Computed values

Ni3AuCu2Sn2 (Amm2), +3% uniaxial strain along [001] | r2SCAN meta-GGA | density of electronic states g(E) within roughly 0.2 eV on either side of the Fermi level: 0.530 states/eV per atom | total energy per atom referenced to zero strain: 3.750 meV per atom | axial stress under uniaxial loading (tensile positive): 2.938 GPa
Co₄CuIn (F4̄3m, #216) | MS-PBEl | density of electronic states g(E) within roughly 0.2 eV on either side of the Fermi level: 0.986 states/eV per atom | spin polarization near the Fermi level: -61.83 % | maximum site-projected spin moment: 1.726 μ_B
Fe₂Co₃Pt₂Ni (Amm2, #38) | MS-B86bl | density of electronic states g(E) within roughly 0.2 eV on either side of the Fermi level: 0.683 states/eV per atom | spin polarization near the Fermi level: -57.39 % | maximum site-projected spin moment: 2.835 μ_B
A15 Cr₃Ir | MS2 | density of electronic states g(E) within roughly 0.2 eV on either side of the Fermi level: 1.352 states/eV per atom
TaWCo₃Cu (R3m, #160) | r2SCAN+rVV10 | density of electronic states g(E) within roughly 0.2 eV on either side of the Fermi level: 0.925 states/eV per atom | spin polarization near the Fermi level: -10.42 % | maximum site-projected spin moment: 1.869 μ_B
ZrSeTe (P3m1, #156) | MGGAC | density of electronic states g(E) within roughly 0.2 eV on either side of the Fermi level: 0.158 states/eV per atom
MoCo₅Al₂ (R3̄m, #166) | r2SCAN meta-GGA (remark: doubtful) | density of electronic states g(E) within roughly 0.2 eV on either side of the Fermi level: 0.551 states/eV per atom | spin polarization near the Fermi level: -12.00 % | maximum site-projected spin moment: 2.155 μ_B
Ta₂Re₇ (P3̄m1, #164) | HSE06 hybrid DFT | density of electronic states g(E) within roughly 0.2 eV on either side of the Fermi level: 0.553 states/eV per atom
B2 NiMn (Pm-3m), -0.5% biaxial strain in the (001) plane | DFT-LDA | density of electronic states g(E) within roughly 0.2 eV on either side of the Fermi level: 0.973 states/eV per atom | Fermi velocity averaged over the Fermi surface: 2.983 10⁵ m/s | spin polarization near the Fermi level: -39.86 % | maximum site-projected spin moment: 3.271 μ_B | E_MCA (positive: easy axis, negative: easy plane): -0.013 meV per atom | magnetocrystalline anisotropy energy per unit volume (positive values favor an easy axis): -0.183 MJ/m³
Ru₂CoPt₄Cu (P4/mmm, #123) | DFT-LDA | density of electronic states g(E) within roughly 0.2 eV on either side of the Fermi level: 1.365 states/eV per atom | spin polarization near the Fermi level: -8.98 % | maximum site-projected spin moment: 1.723 μ_B
Ti₃Pd₅ (P4/mmm, #123), at 20 GPa | vdW-DF3-opt1 | density of electronic states g(E) within roughly 0.2 eV on either side of the Fermi level: 0.621 states/eV per atom
WTiSeS3, sheet | HSE06 hybrid DFT | density of electronic states g(E) within roughly 0.2 eV on either side of the Fermi level: 0.249 states/eV per atom
B1 InN, at 1 GPa | vdW-DF3-opt2 | density of electronic states g(E) within roughly 0.2 eV on either side of the Fermi level: 0.069 states/eV per atom | Hill shear modulus: 101.1 GPa | VRH-averaged elastic modulus E: 252.9 GPa | C11: 274.7 GPa | C12: 116.3 GPa | C44: 119.0 GPa
Y₃PdAg₂ (P4/mmm, #123) | DFT (PBEsol) | density of electronic states g(E) within roughly 0.2 eV on either side of the Fermi level: 0.779 states/eV per atom | Hill shear modulus: 33.83 GPa | VRH-averaged elastic modulus E: 89.30 GPa | C11: 126.2 GPa | C12: 60.85 GPa | C13: 62.59 GPa
NbSnPtS₆ (P3m1, #156), +1.12% shear strain between [1-100] and [11-20] | HSE06 hybrid DFT | density of electronic states g(E) within roughly 0.2 eV on either side of the Fermi level: 0.182 states/eV per atom
SnPbAs₂ (R3m, #160), +3.6% shear strain between [11-20] and [1-100] | rMS-RPBEl | density of electronic states g(E) within roughly 0.2 eV on either side of the Fermi level: 0.459 states/eV per atom | Fermi velocity averaged over the Fermi surface: 7.856 10⁵ m/s
Zr₂PdMn₃Al₂ (P3m1, #156), +0.8% biaxial strain in the (10-10) plane | r2SCAN meta-GGA | density of electronic states g(E) within roughly 0.2 eV on either side of the Fermi level: 0.439 states/eV per atom | spin polarization near the Fermi level: -30.46 % | maximum site-projected spin moment: 3.927 μ_B
TaW₇ (C2/m, #12), -1.6% uniaxial strain along [100] | r2SCAN meta-GGA | density of electronic states g(E) within roughly 0.2 eV on either side of the Fermi level: 0.342 states/eV per atom | total energy per atom referenced to zero strain: 4.863 meV per atom | axial stress under uniaxial loading (tensile positive): -6.047 GPa
La2TiZnAs2O2 (P-4m2), +1.5% uniaxial strain along [100] | DFT-LDA | density of electronic states g(E) within roughly 0.2 eV on either side of the Fermi level: 0.547 states/eV per atom
Hf₂TiCrN₄ (Pmm2, #25), -0.8% biaxial strain in the (100) plane | DFT (PBEsol) | density of electronic states g(E) within roughly 0.2 eV on either side of the Fermi level: 0.392 states/eV per atom | spin polarization near the Fermi level: 4.43 % | maximum site-projected spin moment: 2.050 μ_B | total energy per atom referenced to zero strain: 2.619 meV per atom | average in-plane stress (tensile positive): -4.579 GPa
Ir₂PtNiSi₄ (Amm2, #38) | r2SCAN+rVV10 | density of electronic states g(E) within roughly 0.2 eV on either side of the Fermi level: 0.275 states/eV per atom
Zr₄MoN₅ (R3̄m, #166) | LDA (VWN) | density of electronic states g(E) within roughly 0.2 eV on either side of the Fermi level: 0.460 states/eV per atom
MnRh₅Cu₂ (I4/mmm, #139), -0.8% biaxial strain in the (100) plane | DFT (PBEsol) | density of electronic states g(E) within roughly 0.2 eV on either side of the Fermi level: 0.953 states/eV per atom | spin polarization near the Fermi level: 24.28 % | maximum site-projected spin moment: 2.322 μ_B | total energy per atom referenced to zero strain: 1.852 meV per atom | average in-plane stress (tensile positive): -2.966 GPa
FeWS₂Se₂ (C2/m, #12) | PBEsol+SOC | density of electronic states g(E) within roughly 0.2 eV on either side of the Fermi level: 0.603 states/eV per atom | maximum site-projected spin moment: 2.245 μ_B | largest orbital moment magnitude on any atom: 0.061 μ_B